Computed values

GaMe3 adsorbed on fluorinated hexagonal La2O3(0001), with 15.0 F per nm², adsorbed without dissociation, 0.83/nm² by r2SCAN+rVV10 (remark: not checked against measurements; one of several forms of this termination; the surface is metastable, as it has a lower form) → adsorption energy, negative when adsorption is favourable -1.03 eV
CF3CHO adsorbed on I-precovered Ir(111) with 2.9 I atoms per nm², 1.03 nm² surface supercell by optB88-vdW//rev-vdW-DF2 (remark: the same calculation in rev-vdW-DF2 missed its lab check on clean surfaces) → surface binding energy of the adsorbate, E_b (negative if bound) -1.26 eV, adsorption energy penalty vs. the clean surface (positive = weaker binding) -0.11 eV